DFT results

According to RPBE, N at the Σ5 symmetric tilt grain boundary with [001] tilt axis and (210) GB plane in bcc Mo (area per solute atom of 0.89 nm²) (remark: only its sign in r2SCAN was checked against measurements) has a ΔW_sep per solute atom (Rice-Wang), solute at the most stable site of either fracture surface, negative for embrittlement of -1.02 eV.

According to HSE06 on r2SCAN+rVV10 geometries, the polar Pca2₁ phase of Hf0.5Zr0.5O2 with 3.12 cat.% Te (σ = 0, Zr16Hf15TeO64 SQS (one configuration), homogeneous P reversal through P4_2/nmc) has a calculated band gap Eg (at the transition state) of 4.81 eV.

At the rev-vdW-DF2//r2SCAN+rVV10 level, the etch step *PtF3 + *F → PtF4(g) (the Pt is an adatom, and takes F from the terrace) on Pt(111) with 0.9 F per nm² on its terrace (1.07 nm² cell) (remark: not checked against measurements; its electronic state is in doubt) shows an energy of reaction to the adsorbed products, desorption energy not included of -0.06 eV.

At the rev-vdW-DF2 level, Hf(NH)F4 on the mixed hafnium/nitrogen-terminated HfN (100) surface (remark: this method missed its lab check; the program warned about an electronic state) shows a ΔEf [Hf(s), HF(g), NH3(g), H2(g) reference] of -11.74 eV.

According to ωB97M-V//ωB97X-D3(BJ), the gas-phase dissociation CF3CH=CF2⁻ → CF2CHCF2⁻ + F (parent molecule: 1,1,3,3,3-pentafluoropropene) (remark: not checked against measurements) has a dissociation energy at 0 K of 4.09 eV.

According to r2SCAN+rVV10, the etch step *IrF3 + *F → IrF4(g) (the Ir is an adatom, and takes F from the terrace) on Ir(111) with 1.0 F per nm² on its terrace (1.02 nm² cell) (remark: a structure isn't fully relaxed) has an interatomic Ir-F distance in the activated complex (bond made by the reaction) of 2.12 Å and a lower bound on the imaginary frequency of the first-order saddle point of 85 1/cm.

According to harmonic transition-state theory on RPBE//rev-vdW-DF2, the splitting of W(CO)5* into W(CO)4* and CO* on the tetragonal WSi2(112) surface with silicon as the outermost layer has a log10 kf(200 °C) in s⁻¹ of 9.6, a log10 kf(300 °C) in s⁻¹ of 10.3, a log10 kf(400 °C) in s⁻¹ of 10.8 and a log10 of the site-normalized backward rate constant in s⁻¹ at unit coverages, 300 °C of 7.5.

According to a mean-field microkinetic model on optB88-vdW//rev-vdW-DF2 (worse than guessing on published processes), thermal atomic layer deposition of Mo3Si from Mo(CO)6, followed by SiCl4 and then H2, on the Si-terminated Mo3Si(110) surface (doses: 10 Pa for 2 s then 100 Pa for 10 s then 100 Pa for 10 s, with 5 s purges) (remark: this model missed its lab check; growth from the precursor alone may be false; the model has no sink for the precursor's carbon, so any that stays limits growth; no growth of Mo3Si; that may be false, as this functional puts deposition too far uphill) has a net Mo loading per cycle at T = 200 °C of 0.0052 atoms/nm², a net Si loading per cycle at T = 200 °C of 0.011 atoms/nm², a net Mo loading per cycle at T = 300 °C of 0.018 atoms/nm², a net Si loading per cycle at T = 300 °C of 0.034 atoms/nm², a net Mo loading per cycle at T = 400 °C of 0.041 atoms/nm² and a net Si loading per cycle at T = 400 °C of 0.013 atoms/nm².

According to RPBE//r2SCAN+rVV10, the reaction Hf(HCOO)* + 3 F* → HfF3(HCOO)(g) at the added Hf atom (originally bonded to 6 F) on HfF4(100) carrying one additional HfF4 formula unit (in-plane supercell area: 1.52 nm2) (remark: not checked against measurements) has a desorption energy of the etching product of -0.04 eV.

According to r2SCAN ΔSCF, the V_N defect in wurtzite aluminum nitride [#186] (charge +3, atom: Al with 3 N at 1.80 to 1.81 Å, 2.3 Å from the defect) (remark: such values missed their lab check, which had only other elements) has a binding-energy shift of the Al 2p photoemission peak from its position in the defect-free material of 2.12 eV, an initial-state component of the aluminum 2p XPS chemical shift, referenced to the defect-free host of 2.12 eV and a ΔEB(Al 2p) due to final-state effects (vs. the pristine host) of 0.00 eV.

At the a collision-limit estimate on ωB97M-V//PBE0-D3(BJ) level, the gas-phase reaction Ru(EtCp)Et(CO)2 → Ru(EtCp)Et(CO) + CO (remark: not checked against measurements) shows a log10 of an upper bound on the high-pressure rate constant in s⁻¹ at 200 °C of 3.2, a log10 of an upper bound on the high-pressure rate constant in s⁻¹ at 300 °C of 5.8 and a log10 of an upper bound on the high-pressure rate constant in s⁻¹ at 400 °C of 7.6.

According to ωB97M-V//PBE0-D3(BJ), the gas-phase reaction [Hf(iPr)4]2 → 2 Hf(iPr)4 (remark: not checked against measurements; the dimer is a loose pair) has a dissociation enthalpy at 298 K of 34.8 kJ mol⁻¹, a ΔG_rxn at 298 K and 1 bar of -28 kJ mol⁻¹, a ΔG_rxn at 500 K and 1 bar of -73 kJ mol⁻¹ and a ΔG_rxn at 700 K and 1 bar of -117 kJ mol⁻¹.

According to LDA + Landauer transport, Mn on the Sc site at the Σ5 (210)[001] symmetric tilt grain boundary of L1_2 Al3Sc (solute coverage of 2.68 nm⁻²) (remark: the same calculation in r2SCAN missed its lab check on pure metals' clean boundaries; what a magnetic solute adds depends strongly on the functional; may not be converged) has an AR_↑ of 4.05 fΩ m² and a spin-down RA product of 3.73 fΩ m².

At the PBE0-D3(BJ)//ωB97X-D3(BJ) level, the gas-phase dissociative ionization e⁻ + MoO2EtCl → Mo(O)EtCl + O⁺ + 2 e⁻ (remark: not checked against measurements; a ground state's spin is unsure) shows a thermodynamic threshold energy at 0 K of 20.17 eV.

According to PBEsol on HSE06 geometries, the Cu_Si defect in 4H-silicon carbide [#186] (4H polytype, charge -2, spin 1/2, on the hexagonal site of Si, about Cs symmetry, nucleus: Cu with 4 C at 2.01 to 2.05 Å, part of the defect and with the most spin) (remark: transition-metal guests' couplings missed their lab check; the orbital term is left out, and may be large) has a ⁶³Cu anisotropic HFCC T with A∥ = A_iso + 2T of -111 MHz.

According to r2SCAN (VASP), Ga-site Mg at the (111) ESF in gallium(III) arsenide [#216] (q = -1) has a net atomic charge of Mg from Bader analysis, site nearest the fault plane of 1.5 e, a distance from Mg on the site closest to the fault plane to its nearest As neighbor of 2.539 Å, an off-site shift Δr(Mg) at the site closest to the fault of 0.03 Å, a magnesium Bader net charge away from the fault (bulk-like site) of 1.5 e, a shortest Mg–As bond length far from the fault of 2.535 Å and an off-center displacement of Mg far from the fault of 0.00 Å.

At the B2GP-PLYP-D3(BJ)//ωB97X-D3(BJ) level, the gas-phase dissociative ionization e⁻ + AlMe(tBu) → AlMe + tBu⁺ + 2 e⁻ (remark: not checked against measurements) shows a thermodynamic threshold energy at 0 K of 8.05 eV.

At the rev-vdW-DF2 level, Mo(NH3)F4* → Mo(NH2)F4* + H* on the Mo/N-terminated β-Mo2N(001) surface shows a nitrogen-hydrogen distance in the activated complex (bond being broken) of 1.34 Å, a transition-state imaginary-mode wavenumber with immobile slab atoms, sign dropped of 1162 1/cm, a net atomic Bader charges summed over the adsorbate in the transition state of -1.21 e and a ZPVE correction to the forward barrier height of -0.16 eV.

At the r²SCAN level, the (1 1 10)[1-10] symmetric tilt grain boundary in C11b MoSi2 (remark: not checked against measurements) shows a separation work of 2.96 J/m2.

At the GGA-PBEsol level, L12 ZrPt3 [Pm-3m] (r2SCAN structure) shows a mean Fermi velocity vF of 6.61 ×10⁵ m/s.

According to r2SCAN+rVV10, 4H hexagonal LaYO3 (stress-free, space group Cc) (remark: not checked against measurements; the 4H hexagonal cell is probably only metastable; the 4H hexagonal cell is partly reconstructed; the 4H hexagonal cell's phonons weren't tested) has a min. lattice const. of 5.903 Å, a middle lattice parameter of 6.203 Å, a maximum cell edge length, max(a, b, c) of 10.228 Å, a volume per formula unit of 82.35 Å3 and a largest deviation of an atom from its ideal position of 1.74 Å.

According to rev-vdW-DF2//r2SCAN+rVV10, the reaction Ru(tmm)(CO)3 → Ru(tmm)(CO)2* + CO (Ru(tmm)(CO)3 = tricarbonyl(trimethylenemethane)ruthenium) at a full inhibitor layer of 3-hexyne (bound by hexyne + H* → C6H11*; 2.7 per nm²) on amorphous MoO3 with 4.1 × 10¹⁴ OH/cm² (model of Mo native oxide) (1.46 nm² periodic slab model) (remark: not checked against measurements; one patch of a glass that a learned potential made) has a ΔEr for forming the adsorbed products from the non-interacting reactants of 1.31 eV and an E(separated products) − E(separated reactants) of 1.35 eV.

At the HSE level, the (N_O–Si_In) defect complex in bixbyite indium sesquioxide (charge +3, spin 1/2, on the In site with 6 O at a mean 2.19 Å, about C1 symmetry, nucleus: In with 6 O at 2.12 to 2.31 Å, 3.21 Å from the atom with the most spin) shows an indium-115 quadrupole coupling constant eQV_zz/h of 175 MHz, an electric field gradient asymmetry parameter of 0.34, a N↑ − N↓ in the atom's Voronoi cell of 0.008 electrons, a local s-channel spin population (PAW-sphere projection) of 0.003 electrons, a p-orbital spin population in the atom's PAW sphere of 0.004 electrons and an integrated d spin density inside the atomic PAW sphere of 0.003 electrons.

At the rev-vdW-DF2 level, cyclo[CH(SiH)CHCHCHCH]* → C5H5* + SiH* on the Si-terminated PtSi(011) surface (b < a < c) shows a silicon-carbon distance in the activated complex (bond being broken) of 3.31 Å, a transition-state imaginary-mode wavenumber with immobile slab atoms, sign dropped of 66 1/cm, a net atomic Bader charges summed over the adsorbate in the transition state of -0.09 e and a ZPVE correction to the forward barrier height of -0.06 eV.